First-principles data

Task: estimate the rev-vdW-DF2//r²SCAN+rVV10 result for tricarbonyl(1,3-cyclohexadiene)ruthenium adsorbed on a full inhibitor layer of acetic acid (bound by AcOH + OH* → C2H3O2* + H2O; 0.7 per nm²) on methyl-functionalized amorphous SiO2 (model of SiOCH) with 2.8 Si-CH3/nm² and 1.4 OH/nm² (1.45 nm² cell) (remark: not checked against measurements; one patch of a glass that a learned potential made; the slab may have a lower form).
Answer: ΔE_ads for the molecularly adsorbed state (negative = stable) -0.50 eV

Task: estimate the r²SCAN+rVV10 result for HfCl4 adsorbed on a full inhibitor layer of methanethiol (bound by MeSH → CH3S* + ½ H2; 6.3 per nm²) on pristine Ru(0001) (1.57 nm² cell) (remark: not checked against measurements; the inhibitors move aside, over an unknown barrier).
Answer: ΔE_ads for the molecularly adsorbed state (negative = stable) -1.24 eV

Q: What does r²SCAN+rVV10 give for isopropoxodimethylaluminium adsorbed on a full inhibitor layer of acetylacetone (enol) (bound by Hacac → C5H7O2* + ½ H2; 2.7 per nm²), less one molecule per cell, on pristine W(110) (1.48 nm² cell) (remark: not checked against measurements)?
A: The ΔE_ads for the molecularly adsorbed state (negative = stable) is -2.54 eV.

Task: estimate the optB88-vdW//r²SCAN+rVV10 result for tetrakis(dimethylamido)hafnium adsorbed on a full inhibitor layer of HCOOH (bound by HCOOH + NH2* → CHO2* + NH3; 4.3 per nm²) on NH2/NH-terminated amorphous Si3N4 (4.3 NH2/nm², 4.3 NH/nm²) (1.16 nm² cell) (remark: not checked against measurements; one patch of a glass that a learned potential made; the slab has a lower form).
Answer: ΔE_ads for the molecularly adsorbed state (negative = stable) -1.23 eV